Simulation summary

| Formula | System | Theory | Remark | Y 3d5/2 CLS relative to the substrate component [eV] |
|---|---|---|---|---|
| fluorinated bixbyite Y$_{2}$O$_{3}$(111) slab with 9.3 F atoms per nm² of surface | surface Y atom (bonded to 4 O and 2 F; 0.9 Å below the surface's top heavy atom) | HSE06 ΔSCF on r²SCAN+rVV10 geometries | its lab check passed, but had no case like this; one of several forms of this termination; less sure for a transition metal in a compound | 1.26 |